First-principles data

## Sc2Ru2Al (Immm, orthorhombic), ε_biax = +1.6% in the (001) plane, all other strains zero
PET-OMat-S (machine-learned potential) results
minimum optical phonon frequency ω_min at the Γ point (imaginary modes negative): 117.4 cm^-1